| Crystal | Symmetry | Case | Theory | Remark | Softest optical mode frequency at q = 0 (negative if unstable) [cm^-1] |
|---|---|---|---|---|---|
| AlPS4 | I222 | - | DFT (LDA) | doubtful: it relaxed to a cell whose proportions differ from the given one's by over 8% | 70.59 |
| W-Cu-Al compound WCu2Al | Fm-3m | - | MACE-MPA-0 (machine-learned potential) | - | 162.2 |
| frohbergite (iron ditelluride) | - | +1% uniaxial deformation along [010] | DFT-PBE | - | 110.1 |
| Ba2ZrTiO6 (barium zirconium titanium oxide) | Fm-3m | - | DFT-PBE | doubtful | 83.73 |